Calculated properties

PET-OMat-S+D3(BJ) (machine-learned potential) predicts that Bi₂InSbS₆ [Cm, No. 8] (remark: doubtful: the cell and its end members may not have kept one structure) has an E_mix (ref. BiSbS₃ and BiInS₃, both Cm) of -11.49 meV/atom.